## Mg4Nb2S9 in P63/m
MACE-MPA-0+D3(BJ) (machine-learned potential) results
shear modulus (Hill average): 25.74 GPa
Young's modulus (Hill average): 68.93 GPa
elastic constant C11: 127.8 GPa
elastic constant C12: 70.14 GPa
elastic constant C13: 41.88 GPa
elastic constant C33: 95.66 GPa

## Pb₂CoIr in P4/mmm
DFT-PBEsol results
formation energy: 0.6 eV per atom

## SnMgSe₂ in C2/m
DFT-HSE06 results
calculated smallest direct gap: 1.262 eV

## AuIn in Pnma, +3.6% uniaxial strain along [100], other dimensions held
DFT-r2SCAN results
remark: doubtful
energy relative to the unstrained cell: 8.700 meV/atom

## AlGaAs₂ in R3m
PET-MAD-S 1.6 (machine-learned potential) results
volume: 23 Å³ per atom

## Ag₂Te₃ in Fdd2, [001], [100] shear strain component = +1.8%
DFT-PBEsol results
density of states within about 0.2 eV of the Fermi level: 0.121 states/eV per atom
energy relative to the unstrained cell: 0.488 meV/atom
shear stress: 0.301 GPa

## GeSc₄STe₆ in P3̄m1
DFT-HSE06 results
calculated smallest direct gap: 1.343 eV

## Ca3Hf2S7 in I4/mmm
r2SCANh results
calculated band gap: 1.1 eV